Calculated properties

| Formula | Space group | Case | Theory | Electronic permittivity, as AMSET was given it |
|---|---|---|---|---|
| half-Heusler ZrIrAs | F-43m | temperature: 300, bands: hse06, carriers: holes, doping: 19 | perturbation theory (r2SCAN) | 16.7 |
| LiCuAsP3 | P21, monoclinic | temperature: 600, bands: hse06, carriers: holes, doping: 19 | perturbation theory (r2SCAN) | 11.5 |
| LaOSe | I41/acd, tetragonal | temperature: 900, bands: hse06, carriers: electrons, doping: 19 | perturbation theory (r2SCAN) | 6.6 |
| Cu6HfTaTe7I | R3m, rhombohedral | temperature: 300, bands: hse06, carriers: electrons, doping: 19 | perturbation theory (r2SCAN) | 8.2 |
| TlW3Re3Se8 | R3, rhombohedral | temperature: 900, bands: hse06, carriers: electrons, doping: 19 | perturbation theory (r2SCAN) | 12.5 |
| rhombohedral germanium telluride | - | temperature: 600, bands: hse06, carriers: electrons, doping: 19 | perturbation theory (r2SCAN) | 31.2 |
| ordered K0.5Na0.5AlSb4 | P21/m, monoclinic | - | perturbation theory (r2SCAN) | 12.3 |
| BiRh3S6 | P-31c | temperature: 900, bands: hse06, carriers: holes, doping: 19 | perturbation theory (r2SCAN) | 16.7 |
| CsSn3BiSb2 | Pnma, orthorhombic | temperature: 900, bands: hse06, carriers: electrons, doping: 19 | perturbation theory (r2SCAN) | 13.1 |
| arsenic triselenide (As2Se3) | C2/m, monoclinic | - | perturbation theory (r2SCAN) | 17.5 |
| NaHg2InTe4 | I-4, tetragonal | temperature: 600, bands: hse06, carriers: holes, doping: 19 | perturbation theory (r2SCAN) | 9.2 |
| Sc2Te3 | Fddd | temperature: 600, bands: hse06, carriers: holes, doping: 19 | perturbation theory (r2SCAN) | 11.2 |